Simulation summary

compound  case  theory  remark  result
amorphous InGaZnO4 of low density (5.53 g/cm³)  O atom (bonded to 2 In and 2 Ga; 3.20 Å from the defect) at interstitial H (charge -1; as H on metal; nearest metals Zn at 1.7 Å, Ga at 1.8 Å, Zn at 2.2 Å, Ga at 2.9 Å and Ga at 3.1 Å)  DFT (r2SCAN)  not checked against measurements; a learned potential made the glass; usually not the lowest form at this charge; without the cell's charged background, about 0.2 eV higher per unit of positive charge; with the core hole its sign may differ  initial-state O 1s binding-energy shift (relative to its element's mean in the defect-free film) 0.10 eV; initial-state O 1s binding-energy shift (relative to the same atom without the defect) -0.03 eV
amorphous In-Ga-Zn oxide (In:Ga:Zn = 10:1:1)  O atom (bonded to 3 In; 2.61 Å from the defect) at interstitial H (charge +1; as a hydroxyl; nearest metals In at 2.5 Å, In at 2.6 Å, In at 2.8 Å, In at 2.9 Å and In at 2.9 Å)  DFT (r2SCAN)  not checked against measurements; a learned potential made the glass; the structure isn't a minimum in HSE06; includes a lasting rearrangement of the glass; without the cell's charged background, about 0.2 eV higher per unit of positive charge; with the core hole its sign may differ  initial-state O 1s binding-energy shift (relative to its element's mean in the defect-free film) -0.49 eV; initial-state O 1s binding-energy shift (relative to the same atom without the defect) -0.27 eV
amorphous In-Ga-Zn oxide (In:Ga:Zn = 4:1:1)  O atom (bonded to 4 In; 2.45 Å from the defect) at an O vacancy (charge +2; the missing O was bonded to 3 In and 1 Ga; nearest metals In at 2.2 Å, In at 2.3 Å, In at 2.4 Å, Ga at 2.4 Å and In at 3.1 Å)  DFT (r2SCAN)  not checked against measurements; a learned potential made the glass; without the cell's charged background, about 0.2 eV higher per unit of positive charge; with the core hole its sign may differ  initial-state O 1s binding-energy shift (relative to its element's mean in the defect-free film) 0.23 eV; initial-state O 1s binding-energy shift (relative to the same atom without the defect) 0.51 eV
amorphous In-Ga oxide (In:Ga = 1:1)  O atom (bonded to 3 In; 3.14 Å from the defect) at an O vacancy (charge 0; the missing O was bonded to 3 Ga; nearest metals Ga at 1.5 Å, Ga at 1.7 Å, Ga at 2.5 Å, In at 3.0 Å and Ga at 3.3 Å)  DFT (r2SCAN)  not checked against measurements; a learned potential made the glass; with the core hole its sign may differ  initial-state O 1s binding-energy shift (relative to its element's mean in the defect-free film) -0.58 eV; initial-state O 1s binding-energy shift (relative to the same atom without the defect) 0.10 eV
amorphous 1:3:6 indium-gallium-zinc oxide  O atom (of a hydroxyl; neighbours Zn at 1.99 Å (which has 5 O), Zn at 2.00 Å (5 O), Ga at 2.21 Å (5 O); H at 0.989 Å; 0.99 Å from the defect) at interstitial H (charge -1; as a hydroxyl; nearest metals Zn at 2.4 Å, Zn at 2.4 Å, Zn at 2.6 Å, Ga at 2.7 Å and Ga at 2.8 Å)  DFT (r2SCAN)  not checked against measurements; a learned potential made the glass; metals trap two of the electrons, and in HSE06 such forms are almost never as stable as charge +1; includes a lasting rearrangement of the glass; without the cell's charged background, about 0.2 eV higher per unit of positive charge; with the core hole its sign may differ  initial-state O 1s binding-energy shift (relative to its element's mean in the defect-free film) 0.01 eV; initial-state O 1s binding-energy shift (relative to the same atom without the defect) -0.20 eV
amorphous 1:1:2 indium-gallium-zinc oxide  O atom (bonded to 3 In and 1 Zn; 2.23 Å from the defect) at an O vacancy holding two H (charge 0; as two H on metals; the missing O was bonded to 3 In and 1 Zn; nearest metals In at 2.1 Å, Zn at 2.3 Å, In at 2.5 Å, In at 2.6 Å and Zn at 3.4 Å)  DFT (r2SCAN)  not checked against measurements; a learned potential made the glass; includes a lasting rearrangement of the glass; with the core hole its sign may differ  initial-state O 1s binding-energy shift (relative to its element's mean in the defect-free film) -0.13 eV; initial-state O 1s binding-energy shift (relative to the same atom without the defect) 0.07 eV
amorphous ternary oxide containing indium and zinc in a mole ratio of 5 to 1  O atom (bonded to 3 In and 1 Zn; 3.83 Å from the defect) at an O vacancy holding two H (charge +2; as one H on metal and a hydroxyl; the missing O was bonded to 4 In and 1 Zn; nearest metals Zn at 2.0 Å, In at 2.3 Å, In at 2.6 Å, In at 2.7 Å and In at 2.8 Å)  DFT (r2SCAN)  not checked against measurements; a learned potential made the glass; without the cell's charged background, about 0.2 eV higher per unit of positive charge; with the core hole its sign may differ  initial-state O 1s binding-energy shift (relative to its element's mean in the defect-free film) 0.13 eV; initial-state O 1s binding-energy shift (relative to the same atom without the defect) 0.04 eV
amorphous ternary oxide containing indium and zinc in a mole ratio of 1 to 1  O atom (neighbours Zn at 1.97 Å (which has 4 O), In at 2.17 Å (6 O), In at 2.17 Å (6 O), In at 2.22 Å (5 O)), defect-free, quenched sample 3  DFT (r2SCAN)  not checked against measurements; a learned potential made the glass  initial-state O 1s binding-energy shift (relative to its element's mean in the defect-free film) -0.06 eV
amorphous ternary oxide containing indium and gallium in a mole ratio of 3 to 1  O atom (bonded to 3 Ga; 3.66 Å from the defect) at interstitial H (charge +1; as a hydroxyl; nearest metals Ga at 2.4 Å, In at 2.5 Å, Ga at 2.5 Å, In at 2.6 Å and In at 3.3 Å)  DFT (r2SCAN)  not checked against measurements; a learned potential made the glass; without the cell's charged background, about 0.2 eV higher per unit of positive charge; with the core hole its sign may differ  initial-state O 1s binding-energy shift (relative to its element's mean in the defect-free film) 0.07 eV; initial-state O 1s binding-energy shift (relative to the same atom without the defect) 0.03 eV
amorphous 2:2:1 indium-gallium-zinc oxide  O atom (bonded to 2 In and 1 Ga; 3.07 Å from the defect) at interstitial H (charge -1; as H on metal; nearest metals In at 1.8 Å, In at 1.9 Å, Ga at 2.7 Å, Ga at 3.2 Å and In at 3.4 Å)  DFT (r2SCAN)  not checked against measurements; a learned potential made the glass; usually not the lowest form at this charge; without the cell's charged background, about 0.2 eV higher per unit of positive charge; with the core hole its sign may differ  initial-state O 1s binding-energy shift (relative to its element's mean in the defect-free film) -0.48 eV; initial-state O 1s binding-energy shift (relative to the same atom without the defect) -0.07 eV
amorphous ternary oxide containing indium and zinc in a mole ratio of 1 to 5  O atom (bonded to 4 Zn; to 1 In and 3 Zn without the defect; 1.86 Å from the defect) at an O vacancy holding one H (charge +1; as H on metal; the missing O was bonded to 1 In and 4 Zn; nearest metals Zn at 1.8 Å, Zn at 2.2 Å, In at 2.2 Å, Zn at 2.6 Å and Zn at 2.7 Å)  DFT (r2SCAN)  not checked against measurements; a learned potential made the glass; without the cell's charged background, about 0.2 eV higher per unit of positive charge; with the core hole its sign may differ  initial-state O 1s binding-energy shift (relative to its element's mean in the defect-free film) 0.01 eV; initial-state O 1s binding-energy shift (relative to the same atom without the defect) 0.29 eV
amorphous In-Ga-Zn oxide (In:Ga:Zn = 2:1:1)  O atom (bonded to 1 In, 1 Ga and 2 Zn; 3.88 Å from the defect) at an O vacancy (charge 0; the missing O was bonded to 4 In; nearest metals In at 1.9 Å, In at 2.2 Å, In at 2.6 Å, In at 2.7 Å and Zn at 3.2 Å)  DFT (r2SCAN)  not checked against measurements; a learned potential made the glass; with the core hole its sign may differ  initial-state O 1s binding-energy shift (relative to its element's mean in the defect-free film) 0.37 eV; initial-state O 1s binding-energy shift (relative to the same atom without the defect) 0.07 eV